Simulation summary

DFT (PBE) run on hexagonal Hf2CN (space group P-6m2, No. 187) (remark: doubtful: it includes the strain energy of another functional's geometry) finished: E_f = -1.19 eV/atom
DFT (PBE) run on CrSi2 (space group P6422) finished: E_f = -0.34 eV/atom [measured: formation enthalpy -23.1 kcal/mol (298 K)]